First-principles data

Formula & Space group & Functional & Result \\
\hline
PmScSiO5 & Pbca & r²SCAN & formation enthalpy -3.55 eV atom⁻¹ \\
(100) Fe2KOF5 surface & P4/mmm & r²SCAN+U & surface energy per unit area 0.56 J m⁻² \\